Computed values

KCd(NO2)3 [No. 146], p-type conduction; HSE06+SOC; highest power factor over relaxation time (300 K) 27 ×10¹⁰ W/(m K² s); highest power factor over relaxation time (600 K) 46 ×10¹⁰ W/(m K² s); highest power factor over relaxation time (900 K) 60 ×10¹⁰ W/(m K² s)